Compound; Symmetry; Case; Functional; Remark; Result; expt.
WMoAl10; P312, no. 149; -1.5% [11-20] uniaxial strain; PBEsol; -; cell volume per atom 15.0 Å3/atom; -
Al5C3N; P63/mmc, no. 194; +2% [0001] uniaxial strain; PBE; -; effective mass of electrons 0.35 m_e; -
gamma-InSe; R3m, no. 160; -; GW (G0W0@PBE); -; calculated minimum direct band gap 0.888 eV; smallest direct gap 1.35 eV (rhombohedral)
CuPt-ordered InGaAs2; R3m, no. 160; -; PBE+rVV10L; -; calculated energy band gap 0.00 eV; Ga0.5In0.5As (alloy, F-43m): band gap 0.81 eV
Hf3Si3N8; Pm; -; PET-MAD-S 1.6 (machine-learned potential); -; lowest q = 0 optical phonon frequency ν_opt (minus sign if imaginary) 60.49 1/cm; -
Pt3SSe2Te3; -; sheet; rev-vdW-DF2; doubtful; density of states within about 0.2 eV of the Fermi energy 0.258 states/eV per atom; -
YSc5GaN7; Cm, no. 8; +0.8% isotropic strain within the (001) plane; PBEsol; -; "maximum distance from Ga to its first-shell neighbors 2.216 Å; lattice strain perpendicular to the (001) planes -0.554 %"; -
InGaAlSb3; Imm2; -1% uniaxial strain along [001]; PET-MAD-S 1.6 (machine-learned potential); -; cell volume per atom 31.0 Å3/atom; -